{"formula": "orthorhombic Ge4NiPt4Ru", "sg": "Amm2", "xc": "DFT (PBEsol)", "lowest zone-center optical phonon frequency (negative if imaginary) [cm-1]": 71.01}
{"formula": "In4GaAsSb4", "sg": "Imm2", "xc": "PET-OMat-S (machine-learned potential)", "lowest zone-center optical phonon frequency (negative if imaginary) [cm-1]": 32.59}